Computed values

## La₆Ge₂PSe₃ (C2/m, No. 12)
r2SCAN+rVV10 results
volume: 29.1 Å³ per atom

## NiPd₃Sb₂ (Ibam, No. 72)
r2SCAN results
mean Bader basin volume (Ni): 11.7 Å³
mean Bader basin volume (Pd): 17.4 Å³
mean Bader basin volume (Sb): 19.7 Å³

## La₃Zn₂Ga₃ (Cmcm, No. 63)
r2SCAN results
volume: 23.8 Å³ per atom

## Y(SeO4)F (C2/m)
r2SCAN+SOC results
valence spin splitting: 0.00 meV
valence spin splitting coefficient α: 0.00 eV Å
conduction spin splitting: 0.00 meV
conduction spin splitting coefficient α: 0.00 eV Å